1. Au8Sn3 (space group C2/m): r2SCAN nearest neighbours (Au–Au) 2.77 Å, nearest neighbours (Au–Sn) 2.78 Å
2. Ce2NBr3 (space group I41/a): r2SCAN+U nearest neighbours (Ce–N) 2.31 Å, nearest neighbours (Ce–Br) 3.02 Å
3. silver selenate (space group Fddd): r2SCAN nearest neighbours (Se–O) 1.66 Å, nearest neighbours (Ag–O) 2.35 Å
4. RbTl3Br4 (space group Cmmm): r2SCAN+rVV10 nearest neighbours (Tl–Br) 3.30 Å, nearest neighbours (Rb–Br) 3.35 Å
5. Mo4MnSiB2 (space group I4/mcm): r2SCAN nearest neighbours (B–B) 2.00 Å, nearest neighbours (Mo–B) 2.30 Å, nearest neighbours (Mn–B) 2.36 Å, nearest neighbours (Mo–Si) 2.53 Å
6. In2CrPuO8 (space group Cmmm): r2SCAN nearest neighbours (Cr–O) 1.85 Å, nearest neighbours (Pu–O) 2.03 Å, nearest neighbours (In–O) 2.13 Å
7. Mg6CoIn2 (space group P-62m): r2SCAN nearest neighbours (Mg–Co) 2.64 Å, nearest neighbours (Mg–In) 3.07 Å
8. palladium silicide (space group P4/nmm): r2SCAN nearest neighbours (Pd–Si) 2.31 Å
9. KYHgS3 (space group Cmcm): r2SCAN+rVV10 nearest neighbours (Hg–S) 2.45 Å, nearest neighbours (Y–S) 2.78 Å, nearest neighbours (K–S) 3.17 Å
10. NaPaCl14 (space group P1): r2SCAN+rVV10 nearest neighbours (Cl–Cl) 2.00 Å, nearest neighbours (Pa–Cl) 2.52 Å, nearest neighbours (Na–Cl) 2.74 Å
11. Na2LiMnCl6 (space group P1): r2SCAN+U nearest neighbours (Mn–Cl) 2.30 Å, nearest neighbours (Li–Cl) 2.37 Å, nearest neighbours (Na–Cl) 2.71 Å
12. MgHf4Ir5 (space group P4/mmm): r2SCAN nearest neighbours (Hf–Ir) 2.75 Å, nearest neighbours (Mg–Ir) 2.81 Å
13. vanadium(IV) sulfate (space group P1): r2SCAN+U nearest neighbours (S–O) 1.41 Å, nearest neighbours (V–O) 1.83 Å
14. C12H12Cl3NO2 (space group P-1): r2SCAN+rVV10 nearest neighbours (C–H) 1.08 Å, nearest neighbours (C–O) 1.21 Å, nearest neighbours (C–C) 1.34 Å, nearest neighbours (C–N) 1.35 Å, nearest neighbours (C–Cl) 1.70 Å
15. Sr2MgNbO6 (space group Fm-3m): r2SCAN nearest neighbours (Nb–O) 1.97 Å, nearest neighbours (Mg–O) 2.03 Å, nearest neighbours (Sr–O) 2.83 Å
16. PdSeIBr (space group P-1): r2SCAN+rVV10 nearest neighbours (Se–Br) 2.41 Å, nearest neighbours (Pd–Se) 2.43 Å, nearest neighbours (Pd–I) 2.68 Å